Calculated properties

With PBE0, we obtain for a Lu_Hf-N_O pair in monoclinic hafnium oxide (remark: the host may rearrange around Lu_Hf–N_O(+4); N_O(+5) may not be converged) a binding energy (positive if they attract) (Lu_Hf(-1) + N_O(+5) → Lu_Hf–N_O(+4)) of 1.33 eV.